DFT results

We ran r²SCAN on HfNi3Ge2 [P63/mmc] and found that its volume per atom is 13 Å³/atom.